Computed values

Within GGA-PBEsol, SiGe (P21) (2 + 2 superlattice) is found to have a strong-absorption edge at α = 10 × 10⁴ cm⁻¹ of 1.216 eV, a reflectance at 589 nm of 63.93 %, a 589 nm refractive index of 6.478, a 589 nm extinction coefficient of 3.990, a 193 nm refractive index of 0.685 and a 193 nm extinction coefficient of 2.659.

orthorhombic lanthanum nickel tin silicide (LaNiSnSi) (Cmcm) was studied in OFR2 (remark: doubtful: it includes the strain energy of another functional's geometry), where its formation energy per atom equals -0.78 eV atom⁻¹.

Within GGA-PBEsol, OsRuN4 (P2/m) (1 + 1 superlattice) is found to have a polycrystalline shear wave velocity of 4.438 km/s and a Debye temperature ΘD from the average sound velocity of 709.3 K.

Sc4Mn2Fe2Si3Ge (Pm) (2 + 2 superlattice) was studied in HSE (remark: doubtful: it includes the strain energy of another functional's geometry), where its formation energy per atom equals -0.62 eV atom⁻¹.

Within HSE, cubic UCo4Sn intermetallic (F-43m) is found to have a calculated energy gap of 0.00 eV.

Within SevenNet-0 (machine-learned potential), monoclinic LaCN2Br (P21/m) is found to have a volume per atom of 17.2 Å^3/atom.

monoclinic NbAsP (Cm) was studied in PET-OMAD-S (machine-learned potential), where its bulk modulus B0 equals 134 GPa.

cubic sodium strontium antimonide (NaSrSb) (F-43m) was studied in GGA-PBEsol, where its Poisson's ratio νH in the Hill approximation equals 0.276, its longitudinal acoustic velocity (polycrystalline average) equals 3.548 km/s, its polycrystalline shear wave velocity equals 1.974 km/s and its Debye temperature ΘD from the average sound velocity equals 198.2 K.